Computed values

[DD-PBE0] an O vacancy in amorphous In-Ga oxide (In:Ga = 1:2), 180-atom sample no. 2 (remark: a learned potential made the glass; not checked against measurements; corrected for the glass's own relaxation): percolation barrier for migration, referenced to the deepest site, charge +2 = 1.61 eV
[HSE06 (relaxed in HSE06)] a-In-Zn-O (In:Zn = 2:1) containing an H_i defect, 168-atom model no. 3 (remark: a learned potential made the glass; the activation energy is too high, to judge by measurements; the highest saddle's energy is only estimated): percolation barrier for migration, referenced to the deepest site, charge +1 = 1.76 eV
[HISS] H_i in a-In-Ga-Zn-O (In:Ga:Zn = 2:1:3), 162-atom model no. 5 (remark: a learned potential made the glass; the activation energy is too high, to judge by measurements; the highest saddle's energy is only estimated): percolation barrier for migration, referenced to the deepest site, charge +1 = 1.59 eV
[HSE06] an O vacancy in amorphous In-Ga-Zn oxide (In:Ga:Zn = 1:4:1), 174-atom sample no. 6 (remark: a learned potential made the glass; not checked against measurements; the highest saddle's energy is only estimated): percolation barrier for migration, referenced to the deepest site, charge +2 = 1.69 eV